First-principles data

* alpha-alumina, Pt_Al, net spin 1 μB at charge -4 and 0 μB at charge -5: HISS (remark: it has rearranged away from the named sites; one charge is never the lowest (negative U); the same atoms are lower as another defect; an unsure charge correction; such values missed their lab check) vertical photoionization energy for electron emission from charge state -5 4.04 eV, vertical photoluminescence energy for hole capture at charge -5 5.41 eV